Q: What does SevenNet-0 (machine-learned potential) give for Ir7Ru9 (space group P3m1)?
A: The compression modulus is 308 GPa.

Q: What does DFT (PBEsol) give for Al4GaIn3As8 (space group Pm)?
A: The compression modulus is 65 GPa.

Q: What does hybrid DFT (HSE06) give for AlV2Ti2N3 (space group P63/mmc)?
A: The compression modulus is 242 GPa.

Task: estimate the PET-OMat-S (machine-learned potential) result for Au2Cu3In (space group P-62m).
Answer: compression modulus 122 GPa